When magnesium metaphosphate (C2/c, no. 15) is calculated with r2SCAN+rVV10, the density is 2.91 g/cm³, the energy above competing phases is 6 meV/atom and the cohesive energy is 5.52 eV/atom. When MgP2O6 (amorphous) is measured, the density is 2.43 g/cm³ (melt-quenched glass). We ran r²SCAN on O6Sb2W (P-1, no. 2) and found that its density is 6.77 g/cm³, its energy above competing phases is -23 meV/atom and its cohesive energy is 5.18 eV/atom. Experiment gives O6Sb2W (tungstibite, P21212) a density of 6.9 g/cm³ (single crystal). When Mn6AlGe (P4/mmm) is calculated with r²SCAN, the density is 6.39 g/cm³, the energy above competing phases is 4 meV/atom, the cohesive energy is 3.52 eV/atom and the states at Fermi level is 0.49 per eV per atom. When CInSc2 (P6_3/mmc, no. 194) is calculated with PBEsol, the density is 4.98 g/cm³, the energy above competing phases is 23 meV/atom and the states at Fermi level is 0.47 per eV per atom. We ran r²SCAN on HfMo2Al4 (I4/mmm) and found that its density is 6.99 g/cm³, its energy above competing phases is 45 meV/atom, its cohesive energy is 4.93 eV/atom and its states at Fermi level is 0.43 per eV per atom. When Ni2ScSbO6 (R3) is calculated with r²SCAN, the density is 5.84 g/cm³, the energy above competing phases is -3 meV/atom and the cohesive energy is 5.30 eV/atom. We ran r2SCAN+rVV10 on Cd4S3Se (P-43m, no. 215) and found that its density is 5.02 g/cm³, its energy above competing phases is 6 meV/atom and its cohesive energy is 2.91 eV/atom. When In7Se16Te4Tl (I-4, no. 82) is calculated with r2SCAN+rVV10, the density is 5.77 g/cm³, the energy above competing phases is 15 meV/atom and the cohesive energy is 3.10 eV/atom. We ran r²SCAN on BiMg2O4 (C2/m, no. 12) and found that its density is 5.93 g/cm³, its energy above competing phases is 135 meV/atom, its cohesive energy is 4.48 eV/atom and its states at Fermi level is 0.06 per eV per atom. When MnV2O4 (Fd-3m) is calculated with r²SCAN, the density is 4.83 g/cm³, the energy above competing phases is -36 meV/atom and the cohesive energy is 5.90 eV/atom. When it is measured, the density is 4.76 g/cm³ (cubic spinel, pycnometry). We ran r2SCAN+U+rVV10 on CrO7P2 (P2_1, no. 4) and found that its density is 3.10 g/cm³ and its energy above competing phases is 29 meV/atom. We ran r²SCAN on Fe7Ga6 (R-3m, no. 166) and found that its density is 7.72 g/cm³, its energy above competing phases is 35 meV/atom, its cohesive energy is 3.90 eV/atom and its states at Fermi level is 0.39 per eV per atom. When AsS6Sb3 (Pmc2_1, no. 26) is calculated with r2SCAN+rVV10, the density is 4.38 g/cm³, the energy above competing phases is 20 meV/atom and the cohesive energy is 3.25 eV/atom. When AcCdIn2 (Pnma, no. 62) is calculated with r²SCAN, the density is 8.01 g/cm³, the energy above competing phases is 25 meV/atom, the cohesive energy is 2.85 eV/atom and the states at Fermi level is 0.49 per eV per atom. When Ag2GeIn2Se6 (Cc, no. 9) is calculated with r2SCAN+rVV10, the density is 5.73 g/cm³, the energy above competing phases is 7 meV/atom and the cohesive energy is 3.34 eV/atom. When Bi2OSc4 (I4/mmm, no. 139) is calculated with r²SCAN, the density is 6.90 g/cm³, the energy above competing phases is 104 meV/atom, the cohesive energy is 4.72 eV/atom and the states at Fermi level is 0.52 per eV per atom.